DFT results

PBEsol+DMFT run on MgSc3Pd2 [P4/mmm], (110) surface, 7.1 Å film finished: calculated electronic band gap = 0.0 eV
MVS run on AuCu2Zn(110) surface [Pmmm], 17.4 Å thin film finished: calculated electronic band gap = 0.0 eV
DFT-PBEsol run on Li2MgZnN2(11-20) surface [R3m], 3.5 Å thin film finished: calculated electronic band gap = 0.8 eV
DFT (r2SCAN) run on PtPdNi2Ge4 [Pm] finished: calculated electronic band gap = 0.0 eV